DFT results

At the r2SCAN+rVV10 level, intermetallic In15SnBi4 in No. 123 shows a volume-normalized absorption cross section of a small nanosphere in water (400–700 nm) of 6.2 μm²/μm³ and a volume-normalized absorption cross section of a small nanosphere in water (700–1350 nm) of 1.5 μm²/μm³. At the r²SCAN level, intermetallic Ca3Pt3Tl2Pb in No. 38 shows a volume-normalized absorption cross section of a small nanosphere in water (400–700 nm) of 20 μm²/μm³ and a volume-normalized absorption cross section of a small nanosphere in water (700–1350 nm) of 5.5 μm²/μm³. According to r²SCAN, intermetallic Pd2Zn3Al2 in No. 12 has a volume-normalized absorption cross section of a small nanosphere in water (400–700 nm) of 15 μm²/μm³ and a volume-normalized absorption cross section of a small nanosphere in water (700–1350 nm) of 4.3 μm²/μm³. At the r²SCAN level, intermetallic WCoPt2 in No. 139 shows a volume-normalized absorption cross section of a small nanosphere in water (400–700 nm) of 7.9 μm²/μm³ and a volume-normalized absorption cross section of a small nanosphere in water (700–1350 nm) of 3.6 μm²/μm³.